First-principles data

formula & space group & case & theory & bulk modulus [GPa] \\
\hline
In$_6$GaN$_2$As$_5$ & R3m & - & PET-MAD-S 1.6 (machine-learned potential) & 69 \\
CdZnS$_2$ & P$\bar{4}$m2 & in the unit cell of CdZnSe$_2$ & PET-MAD-S 1.6 (machine-learned potential) & 34 \\